First-principles data

At the PBEsol level, Mg2ZnO3 [I4/mmm, #139] shows a theoretical direct band gap of 3.357 eV. At the HSE06@PBE level, dilithium cyanamide [I4/mmm, #139] (uniaxial strain ε = +2% along [001]) shows a theoretical direct band gap of 4.875 eV. According to vdW-DF, antifluorite dilithium telluride (uniaxial strain ε = +1.2% along [111]) has a theoretical direct band gap of 3.171 eV. At the HSE06@PBE level, nitratine (nitrate of soda) [R-3c, #167] shows a theoretical direct band gap of 5.479 eV.